Simulation summary

Within GFN1-xTB (tight binding), Sn3Si (Pmma) (remark: without LO-TO splitting) is found to have a top zone-centre optical mode of 344 cm⁻¹.

Within hybrid DFT (HSE06), Sc₂SnN (No. 71) (remark: without LO-TO splitting) is found to have a top zone-centre optical mode of 504 cm⁻¹.

Li5AgCu4 (Cmmm) was studied in DFT (r2SCAN) (remark: without LO-TO splitting), where its top zone-centre optical mode equals 446 cm⁻¹.

Within PBEsol+SOC, KZn₄P₂As (No. 123) (on the lattice of RbZn4P2As) (remark: without LO-TO splitting) is found to have a top zone-centre optical mode of 305 cm⁻¹.